Relaxed structures from a DFT study of the reaction O-Ni(dmamp)* + H2O → O-Ni(OH)* + Hdmamp (co-reactant's ligand exchange; following O-H* + Ni(dmamp)2 → O-Ni(dmamp)* + Hdmamp; the grafted Ni is bonded to one O and one OH of the surface; dmamp = 1-dimethylamino-2-methyl-2-propoxo) on α-cristobalite SiO2(101) with 4.9 single silanols per nm²

They can include metastable forms and reference structures, such as a clean host or a free molecule. Learned potentials proposed many of the starting structures, and made any amorphous part.

A slab (C6H29NNiO65Si32), relaxed in r2SCAN+rVV10 with the first 40 atoms held:
134
Lattice="12.8567 0 0 -2.0524 12.6918 0 0 0 25" pbc="T T F"
H 7.08 2.814 6
H 3.353 5.987 6
H -0.375 9.16 6
H 8.755 12.333 6
H 1.73 0.184 6.474
H 10.859 3.357 6.474
H 7.132 6.53 6.474
H 3.405 9.703 6.474
O 5.86 1.102 7.332
O 2.133 4.275 7.332
O 11.262 7.448 7.332
O 7.535 10.621 7.332
Si 6.589 2.542 7.355
Si 2.862 5.715 7.355
Si -0.866 8.888 7.355
Si 8.264 12.061 7.355
Si 2.254 0.295 7.843
O 9.267 0.518 7.774
Si 11.383 3.467 7.843
O 5.539 3.691 7.774
Si 7.656 6.64 7.843
O 1.812 6.864 7.774
Si 3.929 9.813 7.843
O 10.941 10.037 7.774
O 0 2.816 7.898
O 9.129 5.989 7.898
O 5.402 9.162 7.898
O 1.675 12.335 7.898
Si 5.232 0.017 8.345
O 2.383 1.84 8.29
Si 1.505 3.19 8.345
O 11.512 5.013 8.29
Si 10.634 6.363 8.345
O 7.785 8.186 8.29
Si 6.907 9.536 8.345
O 4.058 11.358 8.29
O 7.806 2.577 8.414
O 4.078 5.75 8.414
O 0.351 8.923 8.414
O 9.481 12.096 8.414
Si 1.648 8.063 8.844
Si 9.105 1.716 8.858
O 10.407 2.675 8.864
Si 5.376 4.892 8.86
O 6.682 5.844 8.865
O 2.95 9.02 8.867
Si 10.785 11.241 8.851
O -0.772 12.198 8.864
O 5.199 0.701 9.802
O 1.538 3.867 9.801
O 10.634 6.982 9.837
O 6.942 10.169 9.825
O 1.418 7.47 10.329
O 8.935 1.127 10.355
O 5.178 4.347 10.373
O 10.653 10.672 10.36
O 0.14 2.168 11.211
Si 0.884 3.607 11.242
Si 4.647 0.464 11.292
Si 10.012 6.763 11.31
O 5.522 8.499 11.266
Si 6.3 9.924 11.281
O 1.889 11.69 11.334
O 9.241 5.339 11.35
O -0.166 4.782 11.587
O 5.264 11.113 11.612
O 3.572 1.591 11.718
O 9.012 7.979 11.66
Si 1.965 7.631 11.839
Si 9.427 1.312 11.891
Si 5.669 4.526 11.909
Si -1.718 10.897 11.889
O 3.438 7.005 11.982
O 10.929 0.756 12.112
O 7.135 3.889 12.111
O 2.124 9.199 12.22
O -0.233 10.301 12.168
O 5.899 0.556 12.294
O 9.499 2.877 12.283
O 2.061 3.67 12.34
O 5.796 6.08 12.344
O -1.597 12.461 12.271
Si 12.469 1.147 12.36
Si 8.673 4.258 12.421
O 11.21 6.799 12.399
Si 4.947 7.452 12.365
O 7.476 9.951 12.389
Si 1.337 10.586 12.364
Si -0.354 5.897 12.75
Si 3.326 2.776 12.807
O 0.94 6.871 12.831
Si 8.814 9.131 12.791
O 10.095 10.12 12.839
Si 5.037 12.233 12.773
O 8.439 0.465 12.853
O 4.639 3.725 12.874
O -0.159 1.858 13.813
O 5.093 8.098 13.85
O 8.784 4.841 13.933
O 1.677 11.134 13.899
H 4.846 9.023 13.978
H 0.768 1.912 14.1
O 4.578 11.547 14.138
O 2.862 2.207 14.242
H -0.43 4.23 14.232
H 9.658 5.11 14.238
O -0.665 5.163 14.168
O 8.669 8.511 14.279
H 7.852 8.037 14.463
H 0.95 11.458 14.463
H 3.194 1.395 14.735
H 6.071 2.234 14.706
H 7.577 1.296 14.845
Ni 3.021 12.205 14.91
C 6.746 1.727 15.395
O 3.509 0.132 15.634
N 6.016 0.651 16.116
H 7.132 2.449 16.121
H 5.615 12.056 16.205
H 4.751 2.26 16.575
H 2.444 2.221 16.875
C 4.95 12.561 16.899
C 3.701 0.463 17.006
C 4.985 1.287 17.009
H 1.605 0.748 17.386
H 2.463 11.181 17.412
H 7.568 0.55 17.544
C 2.531 1.317 17.479
H 4.438 11.827 17.514
H 0.761 11.371 17.81
C 1.729 11.873 17.831
H 5.413 1.444 18.004
H 2.654 1.603 18.526
H 1.988 12.081 18.872

A slab (C6H29NNiO65Si32), relaxed in r2SCAN+rVV10 with the first 40 atoms held:
134
Lattice="12.8567 0 0 -2.0524 12.6918 0 0 0 25" pbc="T T F"
H 7.08 2.814 6
H 3.353 5.987 6
H -0.375 9.16 6
H 8.755 12.333 6
H 1.73 0.184 6.474
H 10.859 3.357 6.474
H 7.132 6.53 6.474
H 3.405 9.703 6.474
O 5.86 1.102 7.332
O 2.133 4.275 7.332
O 11.262 7.448 7.332
O 7.535 10.621 7.332
Si 6.589 2.542 7.355
Si 2.862 5.715 7.355
Si -0.866 8.888 7.355
Si 8.264 12.061 7.355
Si 2.254 0.295 7.843
O 9.267 0.518 7.774
Si 11.383 3.467 7.843
O 5.539 3.691 7.774
Si 7.656 6.64 7.843
O 1.812 6.864 7.774
Si 3.929 9.813 7.843
O 10.941 10.037 7.774
O 0 2.816 7.898
O 9.129 5.989 7.898
O 5.402 9.162 7.898
O 1.675 12.335 7.898
Si 5.232 0.017 8.345
O 2.383 1.84 8.29
Si 1.505 3.19 8.345
O 11.512 5.013 8.29
Si 10.634 6.363 8.345
O 7.785 8.186 8.29
Si 6.907 9.536 8.345
O 4.058 11.358 8.29
O 7.806 2.577 8.414
O 4.078 5.75 8.414
O 0.351 8.923 8.414
O 9.481 12.096 8.414
Si 1.65 8.064 8.842
Si 9.104 1.717 8.86
O 10.407 2.674 8.865
Si 5.375 4.893 8.857
O 6.683 5.844 8.865
O 2.951 9.022 8.866
Si 10.784 11.238 8.853
O -0.773 12.196 8.865
O 5.204 0.702 9.802
O 1.506 3.85 9.812
O 10.666 6.98 9.834
O 6.95 10.181 9.819
O 1.441 7.465 10.325
O 8.92 1.147 10.363
O 5.165 4.358 10.37
O 10.646 10.651 10.357
O 5.571 8.469 11.242
Si 4.652 0.461 11.292
O 0.179 2.157 11.305
Si 0.903 3.606 11.285
O 9.278 5.306 11.32
Si 10.053 6.73 11.301
Si 6.316 9.911 11.272
O 1.875 11.696 11.318
O 9.026 7.929 11.642
O 5.264 11.075 11.623
O 3.592 1.592 11.731
O -0.143 4.779 11.656
Si 2.005 7.644 11.827
Si 9.426 1.29 11.899
Si 5.694 4.516 11.894
Si -1.715 10.852 11.887
O 7.166 3.876 12.032
O 3.477 7.012 11.978
O 10.927 0.721 12.068
O -0.221 10.263 12.143
O 2.17 9.215 12.187
O 5.906 0.525 12.293
O 2.121 3.694 12.334
Si 1.344 10.578 12.343
O -1.611 12.411 12.281
Si 12.458 1.101 12.396
O 9.497 2.844 12.35
Si 8.695 4.24 12.397
O 5.837 6.066 12.356
O 11.227 6.771 12.409
Si 4.99 7.441 12.354
O 7.503 9.94 12.372
Si 3.362 2.782 12.82
Si -0.301 5.925 12.799
O 0.98 6.912 12.83
Si 8.816 9.079 12.765
O 10.118 10.039 12.84
Si 5.039 12.202 12.78
O 8.445 0.427 12.854
O 4.692 3.713 12.879
O 5.159 8.118 13.829
O -0.269 1.724 13.888
O 8.892 4.821 13.906
O 1.671 11.114 13.884
H 4.833 9.021 13.955
H 8.736 5.758 14.063
O 4.579 11.516 14.144
H 0.618 1.978 14.178
O 8.563 8.376 14.213
O 2.919 2.231 14.263
O -0.425 5.3 14.284
H 11.689 4.711 14.446
H 0.945 11.452 14.442
H 7.636 8.357 14.475
H 3.208 1.393 14.728
H 6.073 2.193 14.728
H 7.575 1.249 14.877
Ni 3.014 12.172 14.91
C 6.74 1.682 15.42
O 3.499 0.098 15.623
N 6 0.607 16.131
H 7.124 2.399 16.153
H 5.595 12.007 16.233
H 4.732 2.217 16.582
H 2.424 2.183 16.869
C 4.923 12.512 16.922
C 3.677 0.42 16.998
C 4.962 1.243 17.017
H 1.577 0.705 17.352
H 2.429 11.133 17.397
C 2.502 1.272 17.464
H 4.403 11.777 17.53
H 7.537 0.497 17.575
H 0.726 11.326 17.787
C 1.696 11.825 17.817
H 5.381 1.396 18.016
H 2.611 1.545 18.515
H 1.951 12.025 18.86

A slab (C6H29NNiO65Si32), relaxed in r2SCAN+rVV10 with the first 40 atoms held:
134
Lattice="12.8567 0 0 -2.0524 12.6918 0 0 0 25" pbc="T T F"
H 7.08 2.814 6
H 3.353 5.987 6
H -0.375 9.16 6
H 8.755 12.333 6
H 1.73 0.184 6.474
H 10.859 3.357 6.474
H 7.132 6.53 6.474
H 3.405 9.703 6.474
O 5.86 1.102 7.332
O 2.133 4.275 7.332
O 11.262 7.448 7.332
O 7.535 10.621 7.332
Si 6.589 2.542 7.355
Si 2.862 5.715 7.355
Si -0.866 8.888 7.355
Si 8.264 12.061 7.355
Si 2.254 0.295 7.843
O 9.267 0.518 7.774
Si 11.383 3.467 7.843
O 5.539 3.691 7.774
Si 7.656 6.64 7.843
O 1.812 6.864 7.774
Si 3.929 9.813 7.843
O 10.941 10.037 7.774
O 0 2.816 7.898
O 9.129 5.989 7.898
O 5.402 9.162 7.898
O 1.675 12.335 7.898
Si 5.232 0.017 8.345
O 2.383 1.84 8.29
Si 1.505 3.19 8.345
O 11.512 5.013 8.29
Si 10.634 6.363 8.345
O 7.785 8.186 8.29
Si 6.907 9.536 8.345
O 4.058 11.358 8.29
O 7.806 2.577 8.414
O 4.078 5.75 8.414
O 0.351 8.923 8.414
O 9.481 12.096 8.414
Si 1.647 8.063 8.844
Si 9.106 1.716 8.859
O 10.407 2.675 8.864
Si 5.376 4.892 8.86
O 6.682 5.844 8.865
O 2.95 9.019 8.867
Si 10.785 11.241 8.85
O -0.772 12.198 8.864
O 5.2 0.7 9.803
O 1.54 3.864 9.802
O 10.636 6.985 9.836
O 6.945 10.164 9.827
O 1.408 7.469 10.326
O 8.935 1.131 10.358
O 5.179 4.35 10.374
O 10.651 10.671 10.358
O 0.137 2.165 11.209
Si 0.884 3.602 11.241
Si 4.645 0.457 11.291
O 9.244 5.329 11.333
Si 10.011 6.756 11.306
O 5.52 8.494 11.268
Si 6.303 9.916 11.284
O 1.887 11.682 11.324
O -0.166 4.778 11.584
O 5.27 11.108 11.611
O 3.569 1.582 11.72
O 9.006 7.967 11.66
Si 1.959 7.626 11.836
Si 9.423 1.311 11.896
Si 5.665 4.527 11.913
Si -1.721 10.895 11.887
O 3.432 6.997 11.966
O 10.926 0.757 12.118
O 7.134 3.897 12.115
O 2.12 9.193 12.219
O -0.236 10.298 12.164
O 5.894 0.544 12.297
O 9.495 2.875 12.293
O 2.059 3.661 12.341
O -1.6 12.459 12.27
Si 12.467 1.145 12.36
Si 8.674 4.261 12.417
O 5.786 6.079 12.356
O 11.205 6.789 12.399
Si 4.934 7.451 12.365
O 7.476 9.937 12.395
Si 1.335 10.581 12.358
Si -0.356 5.891 12.748
Si 3.326 2.768 12.809
O 0.936 6.866 12.831
Si 8.818 9.12 12.792
O 10.09 10.12 12.835
Si 5.037 12.224 12.774
O 8.434 0.463 12.855
O 4.639 3.718 12.873
O -0.156 1.857 13.812
O 5.054 8.099 13.85
O 8.798 4.867 13.92
O 1.674 11.134 13.89
H 4.837 9.033 13.972
H 0.773 1.909 14.097
O 4.579 11.53 14.135
O 2.861 2.2 14.244
H -0.425 4.223 14.23
H 9.685 5.089 14.228
O -0.671 5.153 14.164
O 8.698 8.499 14.281
H 7.968 7.895 14.442
H 0.949 11.463 14.454
H 3.196 1.391 14.737
H 6.134 2.19 14.768
H 7.617 1.217 14.917
Ni 3.022 12.184 14.912
C 6.786 1.657 15.46
O 3.512 0.121 15.633
N 6.022 0.586 16.15
H 7.175 2.359 16.205
H 5.583 11.942 16.235
H 4.781 2.211 16.619
H 2.475 2.214 16.901
C 4.926 12.457 16.93
C 3.694 0.427 17.012
C 4.993 1.227 17.04
H 1.599 0.748 17.366
H 2.403 11.118 17.386
C 2.535 1.296 17.486
H 4.387 11.73 17.531
H 7.558 0.419 17.59
H 0.707 11.345 17.784
C 1.688 11.821 17.816
H 5.413 1.36 18.042
H 2.648 1.555 18.54
H 1.95 12.003 18.86

A slab (C6H29NNiO65Si32), relaxed in r2SCAN+rVV10 with the first 40 atoms held:
134
Lattice="12.8567 0 0 -2.0524 12.6918 0 0 0 25" pbc="T T F"
H 7.08 2.814 6
H 3.353 5.987 6
H -0.375 9.16 6
H 8.755 12.333 6
H 1.73 0.184 6.474
H 10.859 3.357 6.474
H 7.132 6.53 6.474
H 3.405 9.703 6.474
O 5.86 1.102 7.332
O 2.133 4.275 7.332
O 11.262 7.448 7.332
O 7.535 10.621 7.332
Si 6.589 2.542 7.355
Si 2.862 5.715 7.355
Si -0.866 8.888 7.355
Si 8.264 12.061 7.355
Si 2.254 0.294 7.843
O 9.266 0.518 7.774
Si 11.383 3.467 7.843
O 5.539 3.691 7.774
Si 7.656 6.64 7.843
O 1.812 6.864 7.774
Si 3.929 9.813 7.843
O 10.942 10.037 7.774
O 0 2.816 7.898
O 9.129 5.989 7.898
O 5.402 9.162 7.898
O 1.675 12.335 7.898
Si 5.232 0.017 8.345
O 2.383 1.84 8.29
Si 1.505 3.19 8.345
O 11.512 5.013 8.29
Si 10.634 6.363 8.345
O 7.785 8.186 8.29
Si 6.907 9.536 8.345
O 4.058 11.358 8.29
O 7.806 2.577 8.414
O 4.078 5.75 8.414
O 0.351 8.923 8.414
O 9.48 12.096 8.414
Si 9.102 1.717 8.844
O 10.409 2.669 8.868
Si 5.381 4.893 8.851
O 6.682 5.85 8.863
Si 1.649 8.06 8.856
O 2.953 9.016 8.866
Si 10.772 11.25 8.857
O -0.764 12.178 8.867
O 1.581 3.799 9.831
O 10.69 6.997 9.826
O 6.967 10.162 9.828
O 5.229 0.625 9.85
O 8.873 1.111 10.321
O 1.457 7.447 10.34
O 5.222 4.316 10.351
O 10.455 10.838 10.394
O 0.298 1.944 11.183
O 9.346 5.211 11.196
O 5.594 8.405 11.208
Si 4.686 0.304 11.345
Si 0.969 3.425 11.27
Si 10.088 6.647 11.275
Si 6.347 9.837 11.275
O 1.909 11.55 11.304
O -0.137 4.551 11.622
O 9.05 7.814 11.682
O -0.319 10.165 11.72
O 5.303 10.997 11.667
O 10.968 0.577 11.839
Si 9.482 1.233 11.811
O 3.647 1.453 11.822
Si 5.761 4.475 11.87
Si 1.961 7.582 11.875
Si 11.089 10.826 11.878
O 3.47 7.028 12.045
O 7.242 3.86 12.058
O 9.617 2.787 12.241
Si 12.431 1.05 12.331
Si 8.797 4.177 12.326
O 5.858 6.029 12.306
Si 5.006 7.4 12.341
O 1.993 9.123 12.331
Si 1.16 10.513 12.316
O 5.916 0.344 12.398
O 2.123 3.486 12.394
O 11.27 6.634 12.377
O 7.529 9.842 12.381
O -1.588 12.34 12.59
Si -0.307 5.709 12.743
O 8.513 0.431 12.82
O 4.747 3.668 12.824
O 0.988 6.677 12.808
Si 8.833 8.98 12.78
Si 5.16 12.156 12.791
Si 3.463 2.694 12.857
O 10.118 9.97 12.851
O 12.337 1.953 13.662
O 9.011 4.866 13.793
O 5.152 8.129 13.798
O 1.018 11.088 13.78
H -0.521 4.007 14.121
H 9.92 4.838 14.124
O -0.648 4.97 14.157
H 6.043 8.125 14.171
O 8.513 8.302 14.228
H 8.77 7.378 14.323
H 4.873 10.52 14.251
O 4.987 11.477 14.256
O 3.296 2.233 14.398
H 0 1.559 14.451
Ni -0.163 12.248 14.487
H 2.42 1.951 14.721
O 0.975 0.915 15.291
H 2.587 11.549 15.417
H 4.315 0.567 15.747
H 0.923 9.909 15.771
H 10.629 11.405 16.139
C 2.121 12.242 16.107
N 0.665 11.949 16.178
H 11.528 0.012 16.392
C 0.489 10.524 16.552
C 0.713 0.629 16.662
H -0.566 10.293 16.663
C 10.409 12.275 16.761
H 12.214 2.279 16.92
H 2.547 12.131 17.109
C 2.069 0.167 17.181
H 1.053 2.688 17.227
H 2.709 1.046 17.267
C 0.291 1.918 17.354
H 1.001 10.348 17.504
H 10.256 11.946 17.791
H -0.024 12.357 18.152
H 0.127 1.755 18.421

A slab (C6H29NNiO65Si32), relaxed in r2SCAN+rVV10 with the first 40 atoms held:
134
Lattice="12.8567 0 0 -2.0524 12.6918 0 0 0 25" pbc="T T F"
H 7.08 2.814 6
H 3.353 5.987 6
H -0.375 9.16 6
H 8.755 12.333 6
H 1.73 0.184 6.474
H 10.859 3.357 6.474
H 7.132 6.53 6.474
H 3.405 9.703 6.474
O 5.86 1.102 7.332
O 2.133 4.275 7.332
O 11.262 7.448 7.332
O 7.535 10.621 7.332
Si 6.589 2.542 7.355
Si 2.862 5.715 7.355
Si -0.866 8.888 7.355
Si 8.264 12.061 7.355
Si 2.254 0.294 7.843
O 9.266 0.518 7.774
Si 11.383 3.467 7.843
O 5.539 3.691 7.774
Si 7.656 6.64 7.843
O 1.812 6.864 7.774
Si 3.929 9.813 7.843
O 10.942 10.037 7.774
O 0 2.816 7.898
O 9.129 5.989 7.898
O 5.402 9.162 7.898
O 1.675 12.335 7.898
Si 5.232 0.017 8.345
O 2.383 1.84 8.29
Si 1.505 3.19 8.345
O 11.512 5.013 8.29
Si 10.634 6.363 8.345
O 7.785 8.186 8.29
Si 6.907 9.536 8.345
O 4.058 11.358 8.29
O 7.806 2.577 8.414
O 4.078 5.75 8.414
O 0.351 8.923 8.414
O 9.48 12.096 8.414
Si 9.102 1.718 8.845
Si 5.381 4.894 8.849
O 10.409 2.669 8.867
O 6.681 5.851 8.863
Si 1.649 8.061 8.856
O 2.953 9.017 8.865
Si 10.773 11.246 8.854
O -0.768 12.182 8.866
O 1.574 3.802 9.832
O 10.688 7.001 9.824
O 6.962 10.168 9.825
O 5.225 0.621 9.852
O 8.863 1.131 10.328
O 5.22 4.319 10.348
O 1.455 7.455 10.343
O 10.489 10.776 10.377
O 0.243 1.995 11.2
O 9.321 5.238 11.198
O 5.543 8.445 11.202
Si 4.664 0.331 11.345
Si 0.945 3.458 11.272
Si 10.068 6.673 11.27
Si 6.32 9.865 11.267
O 1.858 11.592 11.331
O -0.142 4.605 11.613
O 5.293 11.045 11.642
O 9.027 7.842 11.658
Si 9.453 1.269 11.824
O 3.643 1.507 11.794
O 10.932 0.615 11.873
Si 5.749 4.507 11.867
Si 1.954 7.604 11.878
O -0.321 10.172 11.85
Si 11.074 10.828 11.882
O 7.223 3.884 12.076
O 3.454 7.028 12.059
Si 12.413 1.059 12.338
O 9.597 2.823 12.253
Si 8.777 4.212 12.336
O 5.858 6.067 12.279
Si 4.987 7.425 12.337
O 2.016 9.148 12.319
O 5.882 0.362 12.411
O 2.095 3.512 12.405
O 11.241 6.664 12.383
O 7.491 9.853 12.385
Si 1.18 10.535 12.371
O -1.632 12.353 12.507
Si -0.325 5.752 12.743
O 8.471 0.478 12.83
Si 3.45 2.733 12.844
O 4.72 3.725 12.824
O 0.963 6.726 12.818
Si 8.802 8.994 12.771
O 10.079 9.989 12.849
Si 5.137 12.182 12.787
O 12.379 1.914 13.71
O 8.993 4.91 13.798
O 5.143 8.146 13.797
O 1.156 11.096 13.857
H -0.508 4.047 14.138
H 9.903 4.884 14.128
O -0.664 5.005 14.155
H 6.04 8.155 14.156
O 8.483 8.296 14.21
H 4.846 10.523 14.222
O 4.981 11.477 14.241
H 8.734 7.369 14.292
O 3.309 2.237 14.379
H 0.055 1.528 14.475
Ni 0.064 12.283 14.637
H 2.431 2.008 14.736
O 1.103 0.917 15.376
H 2.812 11.649 15.569
H 4.526 0.674 15.832
H 1.182 10.006 16.07
C 2.358 12.365 16.245
H 10.864 11.457 16.439
N 0.914 12.058 16.379
H 11.745 0.055 16.645
C 0.923 0.734 16.781
C 0.763 10.659 16.832
H 12.398 2.371 16.975
H -0.286 10.421 16.981
C 10.65 12.367 17.004
H 1.238 2.834 17.185
H 2.833 12.307 17.232
C 2.308 0.339 17.302
H 2.928 1.237 17.306
C 0.498 2.06 17.396
H 1.3 10.525 17.778
H 10.548 12.113 18.062
H 0.23 12.622 18.318
H 0.381 1.972 18.478

A slab (C6H29NNiO65Si32, net moment 2 μB), relaxed in r2SCAN+rVV10 with the first 40 atoms held:
134
Lattice="12.8567 0 0 -2.0524 12.6918 0 0 0 25" pbc="T T F"
H 7.08 2.814 6
H 3.353 5.987 6
H -0.375 9.16 6
H 8.755 12.333 6
H 1.73 0.184 6.474
H 10.859 3.357 6.474
H 7.132 6.53 6.474
H 3.405 9.703 6.474
O 5.86 1.102 7.332
O 2.133 4.275 7.332
O 11.262 7.448 7.332
O 7.535 10.621 7.332
Si 6.589 2.542 7.355
Si 2.862 5.715 7.355
Si -0.866 8.888 7.355
Si 8.264 12.061 7.355
Si 2.254 0.294 7.843
O 9.266 0.518 7.774
Si 11.383 3.467 7.843
O 5.539 3.691 7.774
Si 7.656 6.64 7.843
O 1.812 6.864 7.774
Si 3.929 9.813 7.843
O 10.942 10.037 7.774
O 0 2.816 7.898
O 9.129 5.989 7.898
O 5.402 9.162 7.898
O 1.675 12.335 7.898
Si 5.232 0.017 8.345
O 2.383 1.84 8.29
Si 1.505 3.19 8.345
O 11.512 5.013 8.29
Si 10.634 6.363 8.345
O 7.785 8.186 8.29
Si 6.907 9.536 8.345
O 4.058 11.358 8.29
O 7.806 2.577 8.414
O 4.078 5.75 8.414
O 0.351 8.923 8.414
O 9.48 12.096 8.414
Si 9.102 1.718 8.848
Si 5.381 4.895 8.847
O 10.409 2.67 8.866
O 6.681 5.85 8.864
Si 1.648 8.064 8.86
O 2.954 9.016 8.864
Si 10.775 11.241 8.856
O -0.772 12.187 8.865
O 5.251 0.626 9.844
O 1.56 3.803 9.835
O 10.681 7.002 9.824
O 6.941 10.174 9.824
O 8.862 1.147 10.336
O 5.21 4.324 10.349
O 1.452 7.488 10.358
O 10.521 10.72 10.364
O 0.157 2.063 11.222
O 9.267 5.285 11.208
O 5.497 8.486 11.219
Si 4.643 0.332 11.31
Si 0.897 3.499 11.268
Si 10.035 6.711 11.266
Si 6.288 9.9 11.268
O 1.814 11.611 11.289
O -0.149 4.681 11.6
O 9.001 7.894 11.628
O 5.27 11.095 11.633
O 3.625 1.54 11.695
Si 9.416 1.315 11.846
Si 5.721 4.537 11.869
Si 1.929 7.657 11.901
Si 11.061 10.844 11.887
O 10.884 0.662 11.952
O -0.33 10.194 11.962
O 7.187 3.915 12.111
O 3.419 7.06 12.1
O 9.563 2.873 12.255
O 5.817 6.095 12.273
O 2.008 9.199 12.349
O 5.817 0.374 12.424
Si 12.388 1.083 12.367
O 2.061 3.532 12.403
Si 8.742 4.258 12.352
O 11.196 6.7 12.393
Si 4.955 7.461 12.356
O 7.454 9.889 12.386
Si 1.181 10.596 12.411
O -1.672 12.386 12.4
Si 3.424 2.741 12.748
Si -0.357 5.807 12.748
O 8.401 0.548 12.839
O 4.674 3.747 12.818
O 0.92 6.792 12.835
Si 8.77 9.03 12.76
O 10.041 10.024 12.847
Si 5.096 12.219 12.788
O 12.439 1.882 13.768
O 8.964 4.954 13.814
O 5.132 8.163 13.82
O 1.263 11.249 13.855
H -0.517 4.086 14.149
H 9.874 4.926 14.143
H 6.04 8.212 14.149
O 3.256 2.066 14.245
O -0.69 5.041 14.15
O 8.43 8.311 14.183
H 4.721 10.585 14.242
O 4.962 11.519 14.246
H 8.715 7.396 14.279
H 0.174 1.531 14.516
Ni 2.72 0.084 14.65
H 2.446 2.27 14.777
O 1.305 1.133 15.458
H 3.449 12.635 15.842
H 4.824 1.549 16.17
H 2.162 10.682 16.187
H -1.244 11.398 16.261
C 4.87 0.52 16.518
N 1.461 12.629 16.521
H 10.162 12.329 16.585
C 1.162 0.781 16.822
C 1.564 11.213 16.924
C -1.669 12.16 16.917
H 0.578 10.759 16.964
H 12.264 1.989 17.117
C 2.591 0.705 17.398
H 2.972 1.727 17.443
H 0.925 2.841 17.441
H 5.3 0.491 17.526
C 0.404 1.887 17.548
H 2.033 11.142 17.912
H -1.696 11.772 17.938
H 2.605 0.293 18.414
H 0.296 1.665 18.612

A slab (C6H29NNiO65Si32, net moment 2 μB), relaxed in r2SCAN+rVV10 with the first 40 atoms held:
134
Lattice="12.8567 0 0 -2.0524 12.6918 0 0 0 27.5" pbc="T T F"
H 7.08 2.814 6
H 3.353 5.987 6
H -0.375 9.16 6
H 8.755 12.333 6
H 1.73 0.184 6.474
H 10.859 3.357 6.474
H 7.132 6.53 6.474
H 3.405 9.703 6.474
O 5.86 1.102 7.332
O 2.133 4.275 7.332
O 11.262 7.448 7.332
O 7.535 10.621 7.332
Si 6.589 2.542 7.355
Si 2.862 5.715 7.355
Si -0.866 8.888 7.355
Si 8.264 12.061 7.355
Si 2.254 0.294 7.843
O 9.266 0.518 7.774
Si 11.383 3.467 7.843
O 5.539 3.691 7.774
Si 7.656 6.64 7.843
O 1.812 6.864 7.774
Si 3.929 9.813 7.843
O 10.942 10.037 7.774
O 0 2.816 7.898
O 9.129 5.989 7.898
O 5.402 9.162 7.898
O 1.675 12.335 7.898
Si 5.232 0.017 8.345
O 2.383 1.84 8.29
Si 1.505 3.19 8.345
O 11.512 5.013 8.29
Si 10.634 6.363 8.345
O 7.785 8.186 8.29
Si 6.907 9.536 8.345
O 4.058 11.358 8.29
O 7.806 2.577 8.414
O 4.078 5.75 8.414
O 0.351 8.923 8.414
O 9.48 12.096 8.414
Si 9.102 1.719 8.848
Si 5.381 4.895 8.846
O 10.409 2.67 8.866
O 6.682 5.85 8.864
Si 1.648 8.064 8.859
O 2.954 9.016 8.864
Si 10.775 11.241 8.856
O -0.772 12.187 8.865
O 5.251 0.627 9.843
O 1.56 3.802 9.835
O 10.682 7.002 9.823
O 6.94 10.174 9.824
O 8.864 1.149 10.338
O 5.21 4.324 10.349
O 1.453 7.487 10.358
O 10.519 10.719 10.364
O 0.157 2.063 11.225
O 9.267 5.285 11.206
O 5.495 8.488 11.22
Si 4.643 0.332 11.31
Si 0.897 3.498 11.269
Si 10.035 6.711 11.265
Si 6.288 9.901 11.268
O 1.812 11.612 11.285
O -0.149 4.681 11.602
O 9.001 7.895 11.624
O 5.272 11.097 11.635
O 3.624 1.539 11.696
Si 9.417 1.317 11.848
Si 5.721 4.539 11.868
Si 1.929 7.657 11.9
Si 11.06 10.842 11.886
O 10.884 0.665 11.958
O -0.331 10.192 11.959
O 7.187 3.917 12.11
O 3.419 7.061 12.1
O 9.562 2.876 12.259
O 5.818 6.097 12.272
O 2.009 9.2 12.346
O 5.815 0.374 12.424
Si 12.389 1.081 12.371
O 2.061 3.533 12.404
Si 8.741 4.261 12.351
O 11.195 6.701 12.392
Si 4.955 7.462 12.357
O 7.456 9.89 12.386
Si 1.18 10.596 12.407
O -1.674 12.383 12.4
Si 3.425 2.742 12.747
Si -0.358 5.808 12.748
O 8.399 0.552 12.84
O 4.675 3.749 12.816
O 0.92 6.793 12.835
Si 8.77 9.028 12.758
O 10.042 10.021 12.848
Si 5.096 12.222 12.79
O 12.447 1.877 13.774
O 8.962 4.962 13.811
O 5.133 8.163 13.821
O 1.262 11.248 13.85
H 9.871 4.932 14.143
H 6.041 8.211 14.149
O 3.26 2.069 14.245
H -0.516 4.09 14.153
O -0.691 5.044 14.152
O 8.428 8.304 14.179
H 4.72 10.591 14.246
O 4.96 11.524 14.249
H 8.708 7.386 14.269
H 0.184 1.521 14.518
Ni 2.731 0.085 14.649
H 2.46 2.287 14.782
O 1.311 1.117 15.461
H 3.457 12.68 15.872
H 4.786 1.567 16.23
H 2.219 10.685 16.152
H -1.2 11.34 16.159
H 10.177 12.228 16.472
N 1.462 12.605 16.524
C 4.854 0.531 16.553
C 1.144 0.707 16.806
C -1.661 12.068 16.829
H 0.623 10.701 16.907
C 1.597 11.182 16.893
H 12.216 1.869 17.109
C 2.561 0.633 17.411
H 2.923 1.66 17.501
H 0.853 2.734 17.503
H 5.272 0.489 17.566
C 0.348 1.768 17.559
H -1.71 11.641 17.834
H 2.054 11.098 17.886
H 2.562 0.184 18.41
H 0.22 1.499 18.61
